Relaxed structures from a DFT study of these cases:
- MoOCl4 adsorbed on amorphous InGaZnO4 with 6.9 OH per nm²
- the reaction MoOCl4 → MoOCl3* + Cl* on amorphous InGaZnO4 with 6.9 OH per nm²
- the reaction O-H* + MoOCl4 → O-MoOCl3* + HCl on amorphous InGaZnO4 with 6.9 OH per nm²

They can include metastable forms and reference structures, such as a clean host or a free molecule. Learned potentials proposed many of the starting structures, and made any amorphous part.

A slab (Cl4Ga12H14In12MoO56Zn12), relaxed in r2SCAN+rVV10 with the first 49 atoms held:
111
Lattice="10.829 0 0 0.3179 10.7511 0 0 0 30" pbc="T T F"
H 6.159 1.301 6.038
H 9.985 6.903 6
O 6.706 1.677 6.732
H 1.832 8.44 6.737
O 10.09 6.826 6.95
O 8.868 9.608 7.05
H 6.772 5.285 7.134
O 2.513 8.651 7.381
H 3.297 10.146 7.561
Zn 3.717 7.121 7.902
Zn 6.086 3.032 8.03
O 6.423 4.947 7.963
O 2.601 5.678 8.016
In 7.698 0.346 8.124
Zn 0.766 6.134 8.088
Ga 9.493 8.29 8.071
O 3.888 10.652 8.162
O 5.386 7.717 8.442
O 4.489 2.702 9.114
O 0.259 7.92 9.051
O 1.716 3.176 9.243
Zn 1.709 9.127 9.236
Ga 4.83 9.322 9.173
O 7.258 2.042 9.269
In 2.622 1.39 9.402
H 9.552 5.044 9.396
O 10.501 5.272 9.447
O 8.415 7.617 9.45
O 6.345 10.305 9.376
In 3.377 4.463 9.578
In 6.727 6.307 9.645
O 9.246 10.39 9.787
O 0.994 0.127 9.881
O 3.435 8.628 10.243
In 5.629 1.426 10.6
O 8.09 4.944 10.619
O 4.987 5.459 10.582
Ga 10.218 0.599 10.681
O 9.913 2.411 10.734
Zn 8.079 2.971 10.749
In 10.23 7.105 10.838
In 7.68 9.351 10.783
In 0.573 3.853 10.89
O 3.678 0.929 11.12
O 2.184 5.177 11.183
Zn 4.381 7.154 11.381
O 6.286 7.765 11.385
O 6.467 2.804 11.964
Zn 2.419 8.978 11.968
O 0.567 8.513 11.89
O 6.577 0.089 11.966
O 10.404 5.517 12.199
O 1.546 2.361 12.272
Zn 5.68 4.597 12.283
Ga 8.677 4.968 12.434
O 8.789 8.325 12.356
O 10.014 0.356 12.542
Ga 2.927 1.221 12.831
O 3.258 7.333 12.867
Ga 10.249 9.336 13.074
O 8.909 3.284 13.188
O 7.161 5.705 13.181
Ga 7.17 7.556 13.166
In 2.26 5.435 13.255
O 2.92 10.192 13.344
In 6.506 1.31 13.569
In 10.767 2.18 13.597
O 4.225 4.637 13.62
O 4.401 1.695 13.896
Zn 4.041 8.622 14.092
O 5.897 8.63 14.092
O 0.963 4.088 14.543
O 1.118 6.697 14.601
Ga 4.715 3.307 14.755
O 1.487 1.339 14.878
O 10.688 9.663 14.857
O 7.41 0.078 14.977
O 6.558 2.987 14.984
Ga 8.348 3.398 14.982
O 8.17 7.831 14.96
H 1.74 7.312 15.065
Zn 1.862 10.226 15.105
O 9.106 4.995 15.423
Ga 7.018 9.216 15.411
O 9.622 2.156 15.495
Ga 10.962 5.472 15.642
O 2.766 8.506 15.561
Zn 9.187 0.349 15.665
Ga 8.379 6.497 16.23
In 1.574 2.83 16.259
O 3.688 3.324 16.308
Zn 10.632 8.54 16.417
H 3.126 8.512 16.454
O 10.132 6.83 16.816
H 3.909 4.009 16.948
O 1.135 4.752 17.086
O 6.945 6.093 17.212
O 6.822 9.147 17.242
O 1.135 9.781 17.287
Cl 3.583 0.058 17.385
O 9.233 9.966 17.413
H 6.589 6.896 17.609
H 6.098 9.693 17.579
H 8.253 9.692 17.552
H 0.735 4.836 17.958
H 9.653 10.173 18.273
Cl 0.791 1.883 18.363
Mo 2.09 9.955 18.79
O 2.717 8.424 19.005
Cl 10.957 9.834 20.069
Cl 2.814 0.329 20.527

A slab (Cl4Ga12H14In12MoO56Zn12), relaxed in r2SCAN+rVV10 with the first 49 atoms held:
111
Lattice="10.829 0 0 0.3179 10.7511 0 0 0 30" pbc="T T F"
H 6.159 1.301 6.038
H 9.985 6.903 6
O 6.706 1.677 6.732
H 1.832 8.44 6.737
O 10.09 6.826 6.95
O 8.868 9.608 7.05
H 6.772 5.285 7.134
O 2.513 8.651 7.381
H 3.297 10.146 7.561
Zn 3.717 7.121 7.902
Zn 6.086 3.032 8.03
O 6.423 4.947 7.963
O 2.601 5.678 8.016
In 7.698 0.346 8.124
Zn 0.766 6.134 8.088
Ga 9.493 8.29 8.071
O 3.888 10.652 8.162
O 5.386 7.717 8.442
O 4.489 2.702 9.114
O 0.259 7.92 9.051
O 1.716 3.176 9.243
Zn 1.709 9.127 9.236
Ga 4.83 9.322 9.173
O 7.258 2.042 9.269
In 2.622 1.39 9.402
H 9.552 5.044 9.396
O 10.501 5.272 9.447
O 8.415 7.617 9.45
O 6.345 10.305 9.376
In 3.377 4.463 9.578
In 6.727 6.307 9.645
O 9.246 10.39 9.787
O 0.994 0.127 9.881
O 3.435 8.628 10.243
In 5.629 1.426 10.6
O 8.09 4.944 10.619
O 4.987 5.459 10.582
Ga 10.218 0.599 10.681
O 9.913 2.411 10.734
Zn 8.079 2.971 10.749
In 10.23 7.105 10.838
In 7.68 9.351 10.783
In 0.573 3.853 10.89
O 3.678 0.929 11.12
O 2.184 5.177 11.183
Zn 4.381 7.154 11.381
O 6.286 7.765 11.385
O 6.467 2.804 11.964
Zn 2.419 8.978 11.968
O 0.554 8.513 11.892
O 6.565 0.065 11.973
O 1.547 2.344 12.117
O 10.412 5.547 12.204
Zn 5.667 4.553 12.271
Ga 8.689 4.996 12.419
O 9.961 0.333 12.525
O 8.754 8.318 12.467
Ga 2.907 1.181 12.885
O 3.278 7.296 12.899
Ga 7.098 7.56 13.053
Ga 10.269 9.333 13.113
O 8.953 3.349 13.202
O 7.212 5.736 13.229
In 2.307 5.415 13.276
O 3.103 10.089 13.309
In 10.769 2.151 13.447
In 6.479 1.205 13.626
O 4.307 4.664 13.678
O 4.433 1.74 13.904
O 5.978 8.387 14.219
Zn 4.06 8.576 14.185
O 1.611 1.249 14.454
O 1.008 3.99 14.474
Ga 4.831 3.329 14.82
O 1.148 6.539 14.791
O 10.694 9.554 14.887
O 6.666 2.859 15
Ga 8.433 3.367 14.99
O 7.715 10.657 15.017
H 5.733 5.875 15.105
Zn 1.808 10.219 15.247
H 1.653 7.218 15.292
O 9.73 2.111 15.412
O 9.104 5 15.633
Zn 9.133 0.353 15.745
Ga 0.185 5.194 15.683
O 2.823 8.598 15.707
Ga 6.871 9.158 15.657
O 8.201 7.836 15.833
O 6.05 5.523 15.948
In 1.622 2.475 16.093
O 3.665 3.225 16.285
Ga 7.73 6.125 16.279
Zn 9.968 8.508 16.396
H 3.33 8.694 16.526
H 3.766 3.955 16.908
O 5.573 9.281 16.893
O 1.42 0.605 17.008
O 0.857 4.125 17.117
O 9.869 10.191 17.396
H 0.656 0.418 17.571
Cl 10.864 6.877 17.599
H 5.894 9.2 17.798
H 0.335 4.107 17.937
O 7.834 5.857 18.126
H 9.263 10.152 18.145
Cl 7.906 8.483 19.364
Cl 9.754 4.189 19.673
Mo 8.52 6.199 19.735
O 7.345 5.769 20.821
Cl 10.206 7.079 21.033

A slab (Cl4Ga12H14In12MoO56Zn12), relaxed in r2SCAN+rVV10 with the first 49 atoms held:
111
Lattice="10.829 0 0 0.3179 10.7511 0 0 0 30" pbc="T T F"
H 6.159 1.301 6.038
H 9.985 6.903 6
O 6.706 1.677 6.732
H 1.832 8.44 6.737
O 10.09 6.826 6.95
O 8.868 9.608 7.05
H 6.772 5.285 7.134
O 2.513 8.651 7.381
H 3.297 10.146 7.561
Zn 3.717 7.121 7.902
Zn 6.086 3.032 8.03
O 6.423 4.947 7.963
O 2.601 5.678 8.016
In 7.698 0.346 8.124
Zn 0.766 6.134 8.088
Ga 9.493 8.29 8.071
O 3.888 10.652 8.162
O 5.386 7.717 8.442
O 4.489 2.702 9.114
O 0.259 7.92 9.051
O 1.716 3.176 9.243
Zn 1.709 9.127 9.236
Ga 4.83 9.322 9.173
O 7.258 2.042 9.269
In 2.622 1.39 9.402
H 9.552 5.044 9.396
O 10.501 5.272 9.447
O 8.415 7.617 9.45
O 6.345 10.305 9.376
In 3.377 4.463 9.578
In 6.727 6.307 9.645
O 9.246 10.39 9.787
O 0.994 0.127 9.881
O 3.435 8.628 10.243
In 5.629 1.426 10.6
O 8.09 4.944 10.619
O 4.987 5.459 10.582
Ga 10.218 0.599 10.681
O 9.913 2.411 10.734
Zn 8.079 2.971 10.749
In 10.23 7.105 10.838
In 7.68 9.351 10.783
In 0.573 3.853 10.89
O 3.678 0.929 11.12
O 2.184 5.177 11.183
Zn 4.381 7.154 11.381
O 6.286 7.765 11.385
O 6.467 2.804 11.964
Zn 2.419 8.978 11.968
O 0.558 8.491 11.926
O 6.586 0.069 11.972
O 1.54 2.364 12.119
O 10.395 5.548 12.207
Zn 5.67 4.559 12.296
Ga 8.679 4.975 12.435
O 9.971 0.351 12.533
O 8.754 8.325 12.503
Ga 2.9 1.195 12.879
O 3.31 7.311 12.902
Ga 7.096 7.52 13.051
Ga 10.277 9.361 13.12
O 8.92 3.325 13.225
O 7.176 5.707 13.2
In 2.332 5.381 13.279
O 3.05 10.097 13.336
In 10.766 2.202 13.473
In 6.577 1.26 13.597
O 4.262 4.561 13.647
O 4.48 1.627 13.853
Zn 4.129 8.6 14.097
O 6.056 8.414 14.252
O 1.644 1.35 14.462
O 0.981 4.075 14.528
H 1.156 7.466 14.617
Ga 4.744 3.211 14.777
O 1.434 6.567 14.83
O 10.838 9.539 14.877
O 6.619 2.924 14.971
Ga 8.402 3.421 15.042
O 7.799 10.716 15.025
Zn 1.916 10.32 15.24
O 9.726 2.138 15.434
O 9.072 5.018 15.598
Ga 6.995 9.192 15.629
Ga 0.195 5.38 15.726
Zn 9.222 0.357 15.784
O 3.294 8.965 15.862
In 1.515 2.585 16.129
O 3.598 3.159 16.232
O 8.238 8.075 16.286
H 2.952 8.172 16.295
Zn 10.205 8.544 16.482
H 4.626 9.404 16.532
O 6.581 5.971 16.934
Ga 8.545 6.309 16.886
O 10.426 6.744 16.868
O 5.578 9.613 16.853
O 1.431 0.684 17.003
H 4.07 3.166 17.081
O 0.838 4.259 17.16
O 10.071 10.242 17.446
H 0.675 0.444 17.56
H 5.697 9.097 17.698
H 0.386 4.338 18.007
O 4.106 5.725 18.012
Cl 6.011 3.273 18.153
H 9.439 10.218 18.171
Mo 5.714 5.607 18.448
Cl 8.57 5.508 18.989
Cl 6.033 7.874 19.213
Cl 5.619 5.138 20.718

A slab (Cl4Ga12H14In12MoO56Zn12), relaxed in r2SCAN+rVV10 with the first 49 atoms held:
111
Lattice="10.829 0 0 0.3179 10.7511 0 0 0 30" pbc="T T F"
H 6.159 1.301 6.038
H 9.985 6.903 6
O 6.706 1.677 6.732
H 1.832 8.44 6.737
O 10.09 6.826 6.95
O 8.868 9.608 7.05
H 6.772 5.285 7.134
O 2.513 8.651 7.381
H 3.297 10.146 7.561
Zn 3.717 7.121 7.902
Zn 6.086 3.032 8.03
O 6.423 4.947 7.963
O 2.601 5.678 8.016
In 7.698 0.346 8.124
Zn 0.766 6.134 8.088
Ga 9.493 8.29 8.071
O 3.888 10.652 8.162
O 5.386 7.717 8.442
O 4.489 2.702 9.114
O 0.259 7.92 9.051
O 1.716 3.176 9.243
Zn 1.709 9.127 9.236
Ga 4.83 9.322 9.173
O 7.258 2.042 9.269
In 2.622 1.39 9.402
H 9.552 5.044 9.396
O 10.501 5.272 9.447
O 8.415 7.617 9.45
O 6.345 10.305 9.376
In 3.377 4.463 9.578
In 6.727 6.307 9.645
O 9.246 10.39 9.787
O 0.994 0.127 9.881
O 3.435 8.628 10.243
In 5.629 1.426 10.6
O 8.09 4.944 10.619
O 4.987 5.459 10.582
Ga 10.218 0.599 10.681
O 9.913 2.411 10.734
Zn 8.079 2.971 10.749
In 10.23 7.105 10.838
In 7.68 9.351 10.783
In 0.573 3.853 10.89
O 3.678 0.929 11.12
O 2.184 5.177 11.183
Zn 4.381 7.154 11.381
O 6.286 7.765 11.385
O 6.467 2.804 11.964
Zn 2.419 8.978 11.968
O 6.548 0.068 11.946
O 0.565 8.503 11.893
O 1.541 2.343 12.12
O 10.409 5.544 12.211
Zn 5.672 4.565 12.257
Ga 8.683 4.99 12.42
O 8.773 8.312 12.425
O 9.97 0.326 12.524
Ga 2.906 1.195 12.878
O 3.262 7.303 12.9
Ga 7.13 7.566 13.097
Ga 10.266 9.327 13.095
O 8.967 3.354 13.235
O 7.194 5.722 13.207
In 2.293 5.436 13.265
O 3.084 10.101 13.323
In 10.753 2.137 13.441
In 6.431 1.192 13.605
O 4.294 4.68 13.657
O 4.404 1.789 13.925
O 5.959 8.448 14.183
Zn 4.071 8.586 14.177
O 1.007 4.003 14.446
O 1.576 1.245 14.451
Ga 4.897 3.399 14.824
O 1.09 6.557 14.826
O 7.785 10.617 14.824
O 10.729 9.508 14.884
O 6.676 2.799 15.021
Ga 8.435 3.295 15.015
H 5.62 5.845 15.071
Zn 1.845 10.209 15.224
H 1.628 7.208 15.332
O 8.185 7.653 15.314
O 9.727 2.039 15.434
Ga 6.995 9.158 15.598
Zn 9.153 0.274 15.72
O 9.063 4.921 15.725
Ga 10.968 5.166 15.659
O 2.827 8.575 15.714
O 5.985 5.39 15.844
In 1.752 2.532 16.018
Zn 9.904 8.244 16.126
Ga 7.642 6.108 16.18
O 3.743 3.29 16.307
H 3.339 8.659 16.53
H 3.816 4.052 16.895
O 5.722 9.207 16.871
O 1.484 0.686 16.959
O 0.914 4.148 17.073
O 8.94 9.707 17.064
O 10.603 6.72 17.209
H 6.083 9.096 17.755
H 1.731 0.453 17.858
H 0.36 4.006 17.86
H 9.144 9.811 17.998
Cl 7.637 6.682 18.304
Cl 0.666 9.029 18.7
Mo 10.963 6.721 18.99
O 1.704 6.226 19.2
Cl 9.986 4.642 19.471
Cl 10.089 7.444 20.986

A slab (Cl4Ga12H14In12MoO56Zn12), relaxed in r2SCAN+rVV10 with the first 49 atoms held:
111
Lattice="10.829 0 0 0.3179 10.7511 0 0 0 30" pbc="T T F"
H 6.159 1.301 6.038
H 9.985 6.903 6
O 6.706 1.677 6.732
H 1.832 8.44 6.737
O 10.09 6.826 6.95
O 8.868 9.608 7.05
H 6.772 5.285 7.134
O 2.513 8.651 7.381
H 3.297 10.146 7.561
Zn 3.717 7.121 7.902
Zn 6.086 3.032 8.03
O 6.423 4.947 7.963
O 2.601 5.678 8.016
In 7.698 0.346 8.124
Zn 0.766 6.134 8.088
Ga 9.493 8.29 8.071
O 3.888 10.652 8.162
O 5.386 7.717 8.442
O 4.489 2.702 9.114
O 0.259 7.92 9.051
O 1.716 3.176 9.243
Zn 1.709 9.127 9.236
Ga 4.83 9.322 9.173
O 7.258 2.042 9.269
In 2.622 1.39 9.402
H 9.552 5.044 9.396
O 10.501 5.272 9.447
O 8.415 7.617 9.45
O 6.345 10.305 9.376
In 3.377 4.463 9.578
In 6.727 6.307 9.645
O 9.246 10.39 9.787
O 0.994 0.127 9.881
O 3.435 8.628 10.243
In 5.629 1.426 10.6
O 8.09 4.944 10.619
O 4.987 5.459 10.582
Ga 10.218 0.599 10.681
O 9.913 2.411 10.734
Zn 8.079 2.971 10.749
In 10.23 7.105 10.838
In 7.68 9.351 10.783
In 0.573 3.853 10.89
O 3.678 0.929 11.12
O 2.184 5.177 11.183
Zn 4.381 7.154 11.381
O 6.286 7.765 11.385
O 6.467 2.804 11.964
Zn 2.419 8.978 11.968
O 0.567 8.508 11.878
O 6.577 0.073 11.962
O 1.543 2.363 12.118
O 10.389 5.533 12.21
Zn 5.657 4.564 12.29
Ga 8.667 4.972 12.44
O 8.767 8.323 12.434
O 9.963 0.35 12.52
Ga 2.909 1.195 12.871
O 3.316 7.308 12.914
Ga 7.123 7.543 13.092
Ga 10.274 9.344 13.075
O 8.903 3.308 13.236
O 7.166 5.715 13.206
In 2.306 5.409 13.274
O 3.069 10.094 13.335
In 10.75 2.188 13.441
In 6.549 1.275 13.576
O 4.21 4.508 13.598
O 4.463 1.632 13.88
O 6.036 8.521 14.227
Zn 4.126 8.591 14.152
O 1.624 1.326 14.439
O 0.951 4.05 14.53
Ga 4.715 3.227 14.8
O 1.322 6.578 14.803
O 10.842 9.622 14.806
O 7.547 0.039 14.948
O 6.6 2.911 15.007
Ga 8.393 3.351 15.048
H 1.875 7.265 15.238
Zn 1.918 10.281 15.159
O 8.436 7.855 15.362
O 9.771 2.136 15.472
Ga 7.184 9.2 15.505
O 9.098 4.939 15.607
Zn 9.295 0.329 15.749
O 2.905 8.651 15.717
Ga 0.235 5.337 15.755
In 1.457 2.524 16.102
Cl 5.381 5.693 16.162
Zn 10.361 8.414 16.208
O 3.579 2.999 16.269
Ga 8.562 6.427 16.527
H 3.242 8.59 16.617
O 10.374 6.687 16.948
O 1.369 0.615 16.984
H 3.771 3.572 17.026
O 0.951 4.251 17.19
O 6.789 9.181 17.297
O 9.903 9.99 17.334
H 0.632 0.355 17.553
H 6.012 9.652 17.61
H 7.087 7.698 17.817
O 7.394 6.741 17.938
H 9.133 9.878 17.902
H 0.5 4.32 18.037
Cl 7.374 3.83 18.112
Mo 5.764 5.476 18.534
O 4.475 4.406 18.61
Cl 4.56 7.448 18.794
Cl 6.407 5.594 20.715

A slab (Ga12H14In12O55Zn12), relaxed in r2SCAN+rVV10 with the first 49 atoms held:
105
Lattice="10.829 0 0 0.3179 10.7511 0 0 0 30" pbc="T T F"
H 6.159 1.301 6.038
H 9.985 6.903 6
O 6.706 1.677 6.732
H 1.832 8.44 6.737
O 10.09 6.826 6.95
O 8.868 9.608 7.05
H 6.772 5.285 7.134
O 2.513 8.651 7.381
H 3.297 10.146 7.561
Zn 3.717 7.121 7.902
Zn 6.086 3.032 8.03
O 6.423 4.947 7.963
O 2.601 5.678 8.016
In 7.698 0.346 8.124
Zn 0.766 6.134 8.088
Ga 9.493 8.29 8.071
O 3.888 10.652 8.162
O 5.386 7.717 8.442
O 4.489 2.702 9.114
O 0.259 7.92 9.051
O 1.716 3.176 9.243
Zn 1.709 9.127 9.236
Ga 4.83 9.322 9.173
O 7.258 2.042 9.269
In 2.622 1.39 9.402
H 9.552 5.044 9.396
O 10.501 5.272 9.447
O 8.415 7.617 9.45
O 6.345 10.305 9.376
In 3.377 4.463 9.578
In 6.727 6.307 9.645
O 9.246 10.39 9.787
O 0.994 0.127 9.881
O 3.435 8.628 10.243
In 5.629 1.426 10.6
O 8.09 4.944 10.619
O 4.987 5.459 10.582
Ga 10.218 0.599 10.681
O 9.913 2.411 10.734
Zn 8.079 2.971 10.749
In 10.23 7.105 10.838
In 7.68 9.351 10.783
In 0.573 3.853 10.89
O 3.678 0.929 11.12
O 2.184 5.177 11.183
Zn 4.381 7.154 11.381
O 6.286 7.765 11.385
O 6.467 2.804 11.964
Zn 2.419 8.978 11.968
O 6.583 0.062 11.99
O 0.57 8.46 11.966
O 1.51 2.328 12.09
O 10.438 5.489 12.152
Zn 5.734 4.575 12.269
O 9.963 0.332 12.539
O 8.767 8.303 12.489
Ga 8.778 4.957 12.696
Ga 2.887 1.224 12.859
O 3.34 7.35 12.911
Ga 7.115 7.5 13.026
Ga 10.257 9.345 13.118
In 2.434 5.382 13.246
O 7.151 5.699 13.2
O 8.803 3.187 13.324
In 10.699 2.229 13.43
O 3.003 10.108 13.371
In 6.681 1.321 13.569
O 4.331 4.567 13.661
O 4.462 1.588 13.848
Zn 4.244 8.733 13.949
O 6.083 8.422 14.214
O 1.569 1.356 14.417
O 1.122 4.1 14.428
H 1.244 7.472 14.503
O 9.37 5.329 14.726
Ga 4.755 3.164 14.756
O 1.612 6.663 14.885
O 10.825 9.481 14.886
O 6.589 2.847 15.008
O 7.89 10.715 15.008
Zn 1.83 10.322 15.141
Ga 8.368 3.553 15.275
Ga 0.291 5.439 15.512
O 9.821 2.252 15.563
Ga 6.963 9.253 15.607
Zn 9.27 0.445 15.786
O 3.307 8.847 15.849
In 1.428 2.575 16.064
H 2.969 7.974 16.104
O 3.588 3.101 16.242
O 8.114 7.952 16.163
Ga 8.556 6.16 16.274
Zn 10.086 8.462 16.442
H 4.144 9.144 16.387
O 5.532 9.66 16.723
O 7.878 4.581 16.753
O 10.32 6.624 16.808
O 1.453 0.627 16.939
H 3.721 3.816 16.873
O 0.906 4.342 17.047
H 5.485 10.594 16.954
O 10.016 10.163 17.409
H 0.717 0.36 17.507
H 0.296 4.416 17.788
H 9.381 10.193 18.129

A slab (Cl3Ga12H13In12MoO56Zn12), relaxed in r2SCAN+rVV10 with the first 49 atoms held:
109
Lattice="10.829 0 0 0.3179 10.7511 0 0 0 30" pbc="T T F"
H 6.159 1.301 6.038
H 9.985 6.903 6
O 6.706 1.677 6.732
H 1.831 8.44 6.737
O 10.09 6.826 6.95
O 8.868 9.608 7.05
H 6.772 5.285 7.134
O 2.513 8.651 7.381
H 3.297 10.146 7.561
Zn 3.717 7.121 7.902
Zn 6.086 3.032 8.03
O 6.423 4.947 7.963
O 2.601 5.678 8.016
In 7.698 0.346 8.124
Zn 0.766 6.134 8.088
Ga 9.493 8.29 8.071
O 3.888 10.652 8.162
O 5.386 7.717 8.442
O 4.489 2.702 9.114
O 0.259 7.92 9.051
O 1.716 3.176 9.243
Zn 1.709 9.127 9.236
Ga 4.83 9.322 9.173
O 7.258 2.042 9.269
In 2.622 1.39 9.402
H 9.552 5.044 9.396
O 10.501 5.272 9.447
O 6.345 10.305 9.376
O 8.415 7.617 9.45
In 3.377 4.463 9.578
In 6.727 6.307 9.645
O 9.246 10.389 9.787
O 0.994 0.127 9.881
O 3.435 8.629 10.243
In 5.629 1.426 10.6
O 8.09 4.944 10.619
O 4.987 5.459 10.582
Ga 10.218 0.599 10.681
O 9.913 2.411 10.734
Zn 8.079 2.971 10.749
In 10.23 7.105 10.838
In 7.68 9.351 10.783
In 0.573 3.853 10.89
O 3.678 0.929 11.12
O 2.184 5.177 11.183
Zn 4.381 7.154 11.381
O 6.287 7.765 11.385
O 6.467 2.804 11.964
Zn 2.419 8.977 11.968
O 0.585 8.462 11.942
O 6.588 0.098 11.951
O 1.551 2.373 12.204
O 10.39 5.516 12.206
Zn 5.67 4.589 12.298
O 8.798 8.318 12.336
Ga 8.657 4.984 12.433
O 10.037 0.311 12.547
Ga 2.917 1.23 12.838
O 3.304 7.342 12.903
Ga 10.248 9.287 13.117
O 8.869 3.289 13.187
O 7.139 5.707 13.179
Ga 7.163 7.567 13.172
In 2.304 5.439 13.265
O 3.001 10.17 13.289
In 10.728 2.196 13.466
In 6.519 1.311 13.56
O 4.236 4.6 13.658
O 4.417 1.665 13.895
Zn 4.102 8.635 14.129
O 5.956 8.684 14.137
O 0.912 4.099 14.506
O 1.533 1.314 14.662
Ga 4.682 3.253 14.795
O 1.35 6.599 14.78
O 7.547 0.075 14.861
O 8.198 7.791 14.88
O 10.755 9.562 14.908
Zn 1.821 10.198 14.906
O 6.555 2.968 15.028
Ga 8.357 3.389 14.996
H 1.861 7.333 15.189
O 9.724 2.186 15.449
Ga 7.152 9.248 15.43
O 9.094 4.973 15.497
Zn 9.29 0.349 15.591
O 2.839 8.7 15.624
Ga 10.986 5.457 15.682
In 1.349 2.698 16.127
Ga 8.458 6.563 16.205
O 3.519 3.199 16.276
H 3.026 8.746 16.572
Zn 10.809 8.627 16.734
O 10.2 6.857 16.759
H 3.657 3.902 16.922
O 0.894 4.455 17.174
O 7.154 9.356 17.239
O 7.042 6.515 17.325
O 9.695 10.306 17.413
O 0.696 1.168 17.512
H 6.946 8.486 17.621
H 8.78 10.003 17.662
H 0.397 4.5 17.997
H 7.199 6 18.121
Cl 1.526 9.041 18.323
Mo 10.456 0.695 18.858
O 9.396 1.981 18.95
Cl 9.669 9.909 20.24
Cl 1.109 1.171 20.518

A slab (Cl4Ga12H14In12MoO56Zn12), relaxed in r2SCAN+rVV10 with the first 49 atoms held:
111
Lattice="10.829 0 0 0.3179 10.7511 0 0 0 30" pbc="T T F"
H 6.159 1.301 6.038
H 9.985 6.903 6
O 6.706 1.677 6.732
H 1.832 8.44 6.737
O 10.09 6.826 6.95
O 8.868 9.608 7.05
H 6.772 5.285 7.134
O 2.513 8.651 7.381
H 3.297 10.146 7.561
Zn 3.717 7.121 7.902
Zn 6.086 3.032 8.03
O 6.423 4.947 7.963
O 2.601 5.678 8.016
In 7.698 0.346 8.124
Zn 0.766 6.134 8.088
Ga 9.493 8.29 8.071
O 3.888 10.652 8.162
O 5.386 7.717 8.442
O 4.489 2.702 9.114
O 0.259 7.92 9.051
O 1.716 3.176 9.243
Zn 1.709 9.127 9.236
Ga 4.83 9.322 9.173
O 7.258 2.042 9.269
In 2.622 1.39 9.402
H 9.552 5.044 9.396
O 10.501 5.272 9.447
O 8.415 7.617 9.45
O 6.345 10.305 9.376
In 3.377 4.463 9.578
In 6.727 6.307 9.645
O 9.246 10.39 9.787
O 0.994 0.127 9.881
O 3.435 8.628 10.243
In 5.629 1.426 10.6
O 8.09 4.944 10.619
O 4.987 5.459 10.582
Ga 10.218 0.599 10.681
O 9.913 2.411 10.734
Zn 8.079 2.971 10.749
In 10.23 7.105 10.838
In 7.68 9.351 10.783
In 0.573 3.853 10.89
O 3.678 0.929 11.12
O 2.184 5.177 11.183
Zn 4.381 7.154 11.381
O 6.286 7.765 11.385
O 6.467 2.804 11.964
Zn 2.419 8.978 11.968
O 0.565 8.512 11.891
O 6.573 0.087 11.976
O 10.406 5.52 12.198
O 1.539 2.362 12.265
Zn 5.685 4.597 12.276
Ga 8.681 4.971 12.425
O 8.784 8.327 12.366
O 10.011 0.348 12.537
Ga 2.916 1.22 12.839
O 3.266 7.338 12.865
Ga 7.166 7.544 13.146
Ga 10.262 9.332 13.098
O 8.916 3.304 13.199
In 2.269 5.434 13.248
O 7.168 5.697 13.19
O 2.927 10.187 13.344
In 6.506 1.32 13.574
In 10.759 2.157 13.596
O 4.239 4.655 13.613
O 4.399 1.706 13.896
Zn 4.042 8.634 14.091
O 5.901 8.608 14.101
O 0.965 4.068 14.556
O 1.149 6.673 14.588
Ga 4.712 3.317 14.747
O 1.496 1.329 14.839
O 10.689 9.641 14.873
O 7.384 0.107 15.019
O 6.559 3.01 14.985
Ga 8.359 3.391 14.987
H 1.739 7.325 15.043
O 8.154 7.798 14.958
Zn 1.847 10.209 15.115
Ga 7.049 9.231 15.364
O 9.607 2.123 15.47
O 9.127 4.953 15.552
O 2.786 8.491 15.562
Ga 0.204 5.457 15.666
Zn 9.174 0.335 15.788
Ga 8.51 6.54 16.231
In 1.61 2.78 16.259
O 3.689 3.438 16.297
H 3.119 8.468 16.466
Zn 10.624 8.645 16.578
H 3.672 4.319 16.69
O 10.241 6.848 16.809
O 1.257 4.75 17.083
Cl 3.542 0.344 17.184
O 6.799 9.117 17.255
O 1.235 9.846 17.269
O 7.107 6.586 17.405
O 9.253 9.924 17.38
H 6.812 8.13 17.5
H 7.695 9.489 17.552
H 0.888 4.826 17.97
H 7.231 6.094 18.221
H 9.644 10.282 18.19
Cl 0.666 1.928 18.34
Mo 2.267 10.072 18.713
O 3.042 8.594 18.839
Cl 0.444 9.774 20.127
Cl 3.028 0.55 20.358
